Task: estimate the RPBE + dilute-defect thermodynamics with r2SCAN vibrations result for Mo on Al's site paired with interstitial Al in monoclinic Al8Mo3 (C2/m) (energetically most favorable configuration among those sampled, cell setting with β = 101°) (remark: not checked against measurements).
Answer: lg cd at thermal equilibrium, 400 °C, stoichiometric material, cd per lattice site -34.0, log10 of the equilibrium defect concentration per lattice site at 400 °C with 0.2 at.% excess Al -41.1 and log10 of the equilibrium defect concentration per lattice site at 400 °C with 0.2 at.% excess Mo -27.7